Computed values

r²SCAN run on O12 Pb1 Tl4 U3 (Im-3m) finished: average volume of thallium atoms by Bader partitioning = 26.3 Å^3, average volume of lead atoms by Bader partitioning = 19.8 Å^3, average volume of uranium atoms by Bader partitioning = 14.2 Å^3, average volume of oxygen atoms by Bader partitioning = 14.2 Å^3